Simulation summary

1. triclinic C11H9FN2O2 (space group P-1): r2SCAN+rVV10 elastic tensor component C45 -1.2 GPa, elastic tensor component C46 -3.2 GPa, elastic tensor component C56 -1.8 GPa
2. orthorhombic Y6Rh2Ga (space group Immm): r2SCAN ⟨V_Bader⟩(Y) 21.1 Å3, ⟨V_Bader⟩(Rh) 31.4 Å3, ⟨V_Bader⟩(Ga) 39.4 Å3